First-principles data

| Compound | Space group | Method | Result |
|---|---|---|---|
| NaBaBiWO6 | No. 216 | HSE06 | calculated Eg^dir 2.858 eV |
| V6PtMg | Pm-3 | PBEsol | ν (Hill average) 0.324; longitudinal sound speed in the polycrystalline material 6.013 km s⁻¹; transverse sound velocity vt of the polycrystalline aggregate 3.071 km s⁻¹; θD from elastic constants 427.8 K |